Computed values

Task: estimate the derived from AMSET without the carriers' screening of phonons (r²SCAN's bands fitted to HSE06's, with spin-orbit coupling), and from the phonons' Boltzmann equation (r²SCAN) result for MgNb₄Se₈ (F4̄3m, cubic) (temperature: 300).
Answer: peak p-type ZT at 600 K with the lattice thermal conductivity scaled from 300 K 0.13

Task: estimate the DFT (r2SCAN) result for BaGaSi₅ (Pnma, orthorhombic).
Answer: compression modulus 75 GPa

Task: estimate the Boltzmann equation in r²SCAN+rVV10 result for ZnTeO₃ (Pbca, orthorhombic) (temperature: 300).
Answer: isotropic average of the lattice thermal conductivity tensor at room temperature (Boltzmann transport, r2SCAN meta-GGA) 1.95 W m-1 K-1, smallest eigenvalue of the κL tensor at room temperature (r2SCAN-BTE) 1.36 W m-1 K-1, max-to-min anisotropy ratio of the phonon thermal conductivity at room temperature from r²SCAN BTE calculations 1.77, mean relative phonon linewidth at room temperature (dispersion-corrected r2SCAN) 3.5 % and relative coherence contribution to the lattice thermal conductivity at room temperature (dispersion-corrected r2SCAN) 21 %

Task: estimate the DFT (r2SCAN) result for Hf₃Co₂Cu₂Sb₄ (110) (P4̄m2, tetragonal) (spin polarization neglected).
Answer: workfunction 3.82 eV

Task: estimate the DD-r²SCANH with spin-orbit coupling result for PbSeO3 (P21/m).
Answer: DD-r²SCANH direct–fundamental gap difference Eg,dir − Eg 0.00 eV

Q: What does DFT (r2SCAN) give for Li₃BO (R3̄m, rhombohedral) (spin-orbit: if heavy)?
A: The logarithmic average phonon frequency ω_log in r2SCAN, including any spin-orbit correction is 65.0 meV, the r2SCAN London penetration depth λL in the clean limit, including any SOC correction is 103 nm, the coherence length ξ of the defect-free superconductor from r2SCAN, with any correction for spin-orbit interaction is 131 nm, the r2SCAN Fermi-surface spread of the superconducting gap Δk, including any spin-orbit correction is 172 % and the r2SCAN λ⟨ω²⟩ with spin-orbit correction where applied is 2303 meV².

Q: What does DFT (r2SCAN) give for perovskite ErGaO₃?
A: The E_f is -3.05 eV per atom.

Q: What does r²SCAN+rVV10 give for CuIn₅Te₈ (I4̄m2, tetragonal)?
A: The net magnetization is 0.00 μB/atom.

Task: estimate the hybrid DFT (HSE06) result for CdZnTeS (Pca2₁, orthorhombic).
Answer: E_f -0.70 eV per atom

Task: estimate the r²SCAN+rVV10 result for KTiO(NO₃)₃ (P2₁, monoclinic).
Answer: rigidity modulus 9 GPa and elastic modulus 23 GPa

Q: What does Ziman's formula (on r²SCAN's electron-phonon coupling, with PBEsol's spin-orbit correction) give for Sc₂BiTe (Pbcm, orthorhombic)?
A: The relative increase in electron-phonon resistivity with temperature at room temperature in r²SCAN (spin-orbit correction included, if any) is 0.365 % per K.

Q: What does r²SCAN+U give for Pt₂TiO₆ (110) (P2₁2₁2, orthorhombic)?
A: The workfunction is 6.94 eV.

Q: What does hybrid DFT (HSE06) give for Mg₄HgCd₃Zn₄As₈ (C2/c, monoclinic)?
A: The theoretical minimum direct band gap is 0.83 eV.

Q: What does r²SCAN+U give for RbKNi4Co2O12 (C2/m)?
A: The compression modulus is 76 GPa.

Q: What does r²SCAN with the coupling to phonons give for HoYRu2B4 (Pmn21)?
A: The electronic heat capacity coefficient γel (r2SCAN functional) is 28.69 mJ/(mol K²).

Task: estimate the DFT (r2SCAN) result for LaN₂ (C2/c, monoclinic).
Answer: net magnetization 0.00 μB/atom